dihafnium sulfide (space group P63/mmc), +2.4% (10-10) biaxial strain
functional: LDA
atomic volume: 18.9 A^3/atom

Mg3ZnO4 (space group Cmmm), +3.6% (001) biaxial strain, out-of-plane dimension fixed
functional: HSE06+BSE
n(589 nm) with excitonic effects: 1.949

MgHg4S5 (space group I-4m2)
functional: PET-MAD-S 1.6 (machine-learned potential)
remark: without LO-TO splitting
ω_max(Γ): 346 cm⁻¹

GeSiO4 (space group I-4), in the unit cell of SnSiO4
functional: HSE12
calculated band gap Eg: 6.75 eV

full-Heusler NbFe2Al (space group Fm-3m), -1% (110) biaxial strain
functional: vdW-DF
calculated smallest direct gap: 0.179 eV

delta-Al3Ni2 (space group P-3m1)
functional: optB88-vdW
formation energy: -0.65 eV per atom
experimental value: formation enthalpy -282.4 kJ/mol, or -0.5854 eV/atom (hexagonal, 298 K)

GeSi9 (space group I-4)
functional: WC
atomic volume: 20.6 A^3/atom

In2Ga2NAs3 (space group P3m1)
functional: PET-OMat-S (machine-learned potential)
formation energy: 0.02 eV per atom

SrCaAsCl (space group R3m)
functional: PBEsol
frequency of the lowest Γ-point optical mode (negative values denote imaginary frequencies): 86.69 cm⁻¹
ε∞ (isotropic average): 6.054
long-wavelength index of refraction (isotropic average): 2.460

CaTi2Ir2 (space group I4/mmm)
functional: PBEsol
D(E) averaged from about 0.2 eV below to about 0.2 eV above EF: 0.817 states/eV per atom
GH: 36.09 GPa
VRH-averaged elastic modulus E: 99.61 GPa
elastic stiffness constant C11: 162.6 GPa
elastic stiffness constant C12: 128.2 GPa
elastic stiffness constant C13: 112.2 GPa

Hg3STe2 (space group Cc)
functional: LDA
frequency of the highest optical mode at Γ in the computed cell: 261.1 cm⁻¹

ZrIr2Zn (space group P4/mmm), +1.5% biaxial strain in the (110) plane
functional: PBEsol
frequency of the lowest Γ-point optical mode (negative values denote imaginary frequencies): 112.6 cm⁻¹

AuNbF6 (space group Fm-3m)
functional: LDA
calculated band gap Eg: 2.07 eV

CuO (space group P42/mmc), -2.4% uniaxial strain along [001]
functional: PET-MAD-S 1.6 (machine-learned potential)
strain energy: 5.208 meV atom⁻¹
longitudinal stress in uniaxial tension (+) or compression (−): -6.353 GPa

niobium monoarsenide (space group I41md)
functional: PET-OMAD-S (machine-learned potential)
GH: 75.43 GPa
VRH-averaged elastic modulus E: 194.7 GPa
elastic stiffness constant C11: 242.3 GPa
elastic stiffness constant C12: 146.4 GPa
elastic stiffness constant C13: 110.3 GPa
elastic stiffness constant C33: 195.9 GPa

Ta6Te3S (space group Amm2)
functional: r2SCAN+D3(BJ)
D(E) averaged from about 0.4 eV below to about 0.4 eV above EF: 0.530 states/eV per atom
frequency of the highest optical mode at Γ in the computed cell: 305.5 cm⁻¹
excess enthalpy over a mechanical mixture of I4/mmm Ta3Te2 and I4/mmm Ta3S2: 11.56 meV atom⁻¹

Nb2Hf2GeSi (space group P4mm), on the lattice of Nb2Ti2GeSi
functional: LDA
calculated band gap Eg: 0.00 eV

Hf2NbN (space group Cmmm)
functional: LDA (VWN)
D(E) averaged from about 0.2 eV below to about 0.2 eV above EF: 0.538 states/eV per atom
Fermi velocity averaged over the Fermi surface: 3.404 10⁵ m/s

SrNiSn2Si (space group I4mm)
functional: r2SCAN+rVV10
atomic volume: 21.6 A^3/atom

Ag3TaSe4 (space group P-43m)
functional: rMS-RPBEl
remark: doubtful
electron effective mass: 0.50 m₀

Sc6TaVO2 (space group Fm-3m)
functional: r²SCAN
mass density: 5.106 g/cm^3
mean nearest-neighbour (NN) spacing: 2.397 Å
lattice parameter a: 8.855 Å
⟨dNN⟩ (V site, 12-fold coordination): 3.131 Å

GaAl2BAs4 (space group R3m)
functional: PET-OMat-S (machine-learned potential)
remark: without LO-TO splitting
ω_max(Γ): 624 cm⁻¹

Sr2AuP (space group Fm-3m)
functional: SOGGA
remark: doubtful
ε∞ (isotropic average): 24.70
long-wavelength index of refraction (isotropic average): 4.970

Fe6SiGe2 (space group P-62m)
functional: HSE12
remark: doubtful: it relaxed to a cell whose proportions differ from the given one's by over 8%
D(E) averaged from about 0.2 eV below to about 0.2 eV above EF: 0.285 states/eV per atom
spin polarization near EF: -44.40 %
highest spin moment of any atom: 3.222 Bohr magnetons

ScInAl2N4 (space group I-4)
functional: TPSS
remark: doubtful: it includes the strain energy of another functional's geometry
formation energy: -1.08 eV per atom

Ru2Pt3 (space group R-3m), +2.4% biaxial strain in the (0001) plane
functional: r²SCAN
frequency of the lowest Γ-point optical mode (negative values denote imaginary frequencies): 54.86 cm⁻¹

CsLiTeCl6 (space group P312)
functional: PBEsol
GH: 5.35 GPa
VRH-averaged elastic modulus E: 14.15 GPa
elastic stiffness constant C11: 22.21 GPa
elastic stiffness constant C12: 9.85 GPa
elastic stiffness constant C13: 9.37 GPa

Rb2CsIrO6 (space group Fm-3m)
functional: r²SCAN
mass density: 4.802 g/cm^3
mean nearest-neighbour (NN) spacing: 2.245 Å
lattice parameter a: 9.356 Å
⟨dNN⟩ (Cs site, 6-fold coordination): 2.830 Å

Au3Ge (space group Pm-3m)
functional: PET-OMAD-S (machine-learned potential)
formation energy: 0.09 eV per atom

spinel Ge2SiN4, +2% (111) biaxial strain
functional: PET-OMat-S (machine-learned potential)
strain energy: 13.81 meV atom⁻¹
average in-plane stress (tensile positive): 11.09 GPa

TaAu (space group P4/mmm)
functional: r²SCAN
room-temperature resistivity: 12.4 μΩ cm

MnCo3Al2 (space group P4/mmm)
functional: TASK
net magnetic moment μ: 0.82 μB/atom